Computed values

MgZn2-type Al2Hf, electrons as charge carriers | HSE06+SOC | Seebeck coefficient at 300 K (doping 1e+20 per cm³): -15 μV/K
monoclinic AlNiLi2O4 in P2/m | hybrid DFT (HSE06) | calculated least direct gap: 2.45 eV
monoclinic Au2Mg3Sr2 in C2/m | DFT (r2SCAN) | quadrupole coupling size (Au): 205 MHz | highest NQR line (Au): 107 MHz
monoclinic Cu2CsICl2 in P2_1/m, p-type carriers | HSE06+SOC | highest power factor over relaxation time (300 K): 5.6 ×10¹⁰ W/(m K² s) | highest power factor over relaxation time (600 K): 7.8 ×10¹⁰ W/(m K² s) | highest power factor over relaxation time (900 K): 8.0 ×10¹⁰ W/(m K² s)
ZrTi3Mn2 in P4/mmm | r2SCAN+SOC | magnetic anisotropy constant: -0.16 MJ/m³ | magnetic anisotropy energy: -0.047 meV per magnetic atom
orthorhombic Ga2Ba5 in Ibam | DFT (r2SCAN) | field gradient Vzz (Ga): 1.13 ×10²¹ V/m² | field gradient's asymmetry (Ga): 0.37 | quadrupole coupling size (Ga): 4.69 MHz | highest NQR line (Ga): 2.40 MHz
monoclinic ZrCu2Te3 in C2/m | r2SCAN+SOC (remark: The undoped crystal's own electrons and holes change the coefficient by 10 μV/K or more up to 10¹⁹ per cm³ at 300 K, up to 10²⁰ at 600 K and up to 10²⁰ at 900 K, and the second set's often at heavier doping and lower temperature too. Those values, of which some even have their sign reversed, hang on the overlap, and on giving electrons and holes the same relaxation time. r2SCAN can close a real gap. HSE06 gives these bands a gap of 0.19 eV) | undoped Seebeck coefficient (third, 300 K): 5 μV/K
CePt in Cmcm | SCAN (remark: in its own antiferromagnetic order) | net magnetic moment: 0.00 μB per atom
orthorhombic Pt4Rh9Ti11 in Cmmm | DFT (r2SCAN) | field gradient Vzz (Pt): 12.2 ×10²¹ V/m² | field gradient's asymmetry (Pt): 0.04
amorphous As0.16Te0.31Se0.53 | r2SCAN with HSE06's shift | calculated Tauc gap: 1.159 eV | refractive index at 1550 nm: 3.158
monoclinic WZnSr2O6, Al on the Zn site, in the growth that favours it most | r2SCAN with HSE06 band edges (remark: further charges may be stable; The perfect crystal gains by a distortion that a defect or a carrier set off in another calculation, so it is probably unstable at 0 K, and these numbers are for the undistorted form) | formation energy with Fermi level in mid gap: -0.84 eV
SrUO4 in R-3m, holes | HSE06+SOC | Seebeck coefficient at 600 K (doping 1e+18 per cm³): 810 μV/K | Seebeck coefficient at 600 K (doping 1e+19 per cm³): 612 μV/K | Seebeck coefficient at 600 K (doping 1e+20 per cm³): 414 μV/K | Seebeck coefficient at 600 K (doping 1e+21 per cm³): 215 μV/K
Y6AuSe2S3 in C2/m, 197Au Mössbauer spectrum | DFT (r2SCAN) | quadrupole splitting (Au): -0.42 mm/s | field gradient Vzz (Au): -3.88 ×10²¹ V/m² | field gradient's asymmetry (Au): 0.28
cubic EuBa8B6N12 in Pm-3m | r2SCAN+U | Curie temperature: 0.85 K | mean field temperature: 1.2 K | Curie Weiss temperature: 1.2 K | magnon bandwidth: 0.17 meV | spin wave stiffness: 0.92 meV Å² | exchange stiffness: 0.01 pJ/m
orthorhombic Pt2Ca3Ge2 in Pbcm | DFT (r2SCAN) | field gradient Vzz (Pt): 41.1 ×10²¹ V/m² | field gradient's asymmetry (Pt): 0.37
orthorhombic AlZn2Pt2RhZr3 in Amm2 | DFT (r2SCAN) | field gradient Vzz (Pt): 35.9 ×10²¹ V/m² | field gradient's asymmetry (Pt): 0.10
orthorhombic CuAgS in Pnma | r2SCAN+SOC (remark: The undoped crystal's own electrons and holes change the coefficient by 10 μV/K or more up to 10¹⁸ per cm³ at 600 K and up to 10¹⁹ at 900 K, and the second set's often at heavier doping and lower temperature too. Those values, of which some even have their sign reversed, hang on the gap, and on giving electrons and holes the same relaxation time. r2SCAN usually makes a gap too narrow) | undoped conductivity over relaxation time (a, 300 K): 5.1e-06 ×10¹⁸ per Ω m s | undoped conductivity over relaxation time (b, 300 K): 1.4e-05 ×10¹⁸ per Ω m s
orthorhombic IrSrSi2 in Cmcm, 193Ir Mössbauer spectroscopy | DFT (r2SCAN) | quadrupole splitting (Ir): 2.16 mm/s | field gradient Vzz (Ir): 12.7 ×10²¹ V/m² | field gradient's asymmetry (Ir): 0.81
rhombohedral CrCu3Li4O8 in R-3m | r2SCAN shifted to the HSE06 gap | direct absorption at 589 nm: 28 per μm
monoclinic MnMg3Li2O6 in C2/m | r2SCAN+SOC | orbital moments (spins along b, Mn): -0.013 μB | orbital moments (spins along [1 0 −0.10], Mn): -0.014 μB
monoclinic Ba2Si3O8 in P2_1, p-type carriers | r2SCAN+SOC (remark: The holes are so heavy that they may hop rather than move in bands, which the calculation assumes) | highest power factor over relaxation time (300 K): 1.2 ×10¹⁰ W/(m K² s) | highest power factor over relaxation time (600 K): 1.1 ×10¹⁰ W/(m K² s) | highest power factor over relaxation time (900 K): 1.1 ×10¹⁰ W/(m K² s)
tetragonal Ir2LaP2 in I4/mmm | DFT (r2SCAN) | field gradient Vzz (Ir): 5.71 ×10²¹ V/m² | field gradient's asymmetry (Ir): 0.00
cubic RuMn4W in F-43m | DFT (r2SCAN) | Curie Weiss temperature: -1760 K
monoclinic AuRbS3 in C2/c | r2SCAN+rVV10 | quadrupole coupling size (Au): 738 MHz | highest NQR line (Au): 370 MHz
orthorhombic In4IrNiSc2 in Amm2 | DFT (r2SCAN) | field gradient Vzz (Ir): 6.80 ×10²¹ V/m² | field gradient's asymmetry (Ir): 0.28
rhombohedral OsBaF6 in R-3 | DFT (r2SCAN) | field gradient Vzz (Os): -52.4 ×10²¹ V/m² | field gradient's asymmetry (Os): 0.00
Pnma Ni2Si(100) on I-42d SiO2(110) | r2SCAN+rVV10 (remark: this method failed a lab check: work of separation) | work of separation: 0.67 J/m²
tetragonal Fe2LaSi2 in I4/mmm | r2SCAN+SOC | magnetic anisotropy constant: 0.097 MJ/m³ | magnetic anisotropy energy: 0.026 meV per magnetic atom
orthorhombic Al5AuNiLa in Imm2 | DFT (r2SCAN) | field gradient Vzz (Au): 4.49 ×10²¹ V/m² | field gradient's asymmetry (Au): 0.14 | quadrupole coupling size (Au): 59.3 MHz | highest NQR line (Au): 29.8 MHz
orthorhombic ZnLaCsTe3 in Cmcm | HSE06+SOC | undoped Seebeck coefficient (a, 900 K): -338 μV/K | undoped Seebeck coefficient (b, 900 K): 516 μV/K | undoped Seebeck coefficient (c, 900 K): -458 μV/K
orthorhombic AuSrAs2 in Cmcm, 197Au Mössbauer spectroscopy | DFT (r2SCAN) | quadrupole splitting (Au): -1.42 mm/s | field gradient Vzz (Au): -11.7 ×10²¹ V/m² | field gradient's asymmetry (Au): 0.95
orthorhombic BaNO3Cl in Pnma, La on the Ba site, in equilibrium with the phases into which the crystal would decompose | r2SCAN with HSE06 band edges | formation energy with Fermi level in mid gap: 1.73 eV